DFT results

Formula, Theory, Remark, Result
film of NbN(10-11) (P-6m2) on Sr₂Sn(001) (Pnma), r2SCAN+rVV10, -, shortest interfacial contact distance 2.74 Å; interface dipole potential 1.08 eV
TaGe₂/4H-SiC(000-1) stack, r2SCAN meta-GGA, -, interfacial energy γ 2.33 J m-2
Ni₂B/InGaAs₂(001) stack, r2SCAN meta-GGA, -, interfacial energy γ 1.30 J m-2
crystalline Re3Mo on amorphous Al2O3 with 7 O/nm² between them, r2SCAN with HSE06 band edges, a learned potential made the glass; doubtful, p-type SBH 3.341 eV